Computed values

Q: What does DFT-r2SCAN give for the Ru-F pair (Ru on Al's site and F off-centre on a vacant Al site) in Al (space group Fm-3m) (108-site supercell, 3.44 Å apart, on lattice sites 4.88 Å apart, sharing 2 host neighbours, F beside 3 Al)?
A: The minimum F-Al distance is 1.95 Å and the F off-site displacement is 1.51 Å.